DFT results

Formula & Case & Theory & Remark & E_B(Ti 2p3/2) − E_B(substrate Ti 2p3/2) [eV] & Ti 2p3/2 final-state shift vs. the substrate line [eV] \\
\hline
clean TiN(100) & surface Ti atom (bonded to 5 N, and to C of the adsorbate; level with the adsorbate-free surface's top heavy atom) beside intact adsorbed 1,3-dimethylimidazol-2-ylidene, areal coverage of 0.86 per square nanometer & r2SCAN ΔSCF on r2SCAN+rVV10 geometries & its lab check passed, but had no case like this; the hole is probably overscreened in this small cell & 0.17 & -0.09 \\